Formula	Space group	Functional	Result
hexagonal BaGeTeO6	P-6c2	r2SCAN	ε_inf 3.26; frequency of the lowest Γ-point optical mode 55 cm⁻¹; highest zone-centre phonon wavenumber with the longitudinal-optical (LO) correction 734 cm⁻¹
rhombohedral ScInSe2	R-3m	r2SCAN	cell volume per atom 25.5 Å3/atom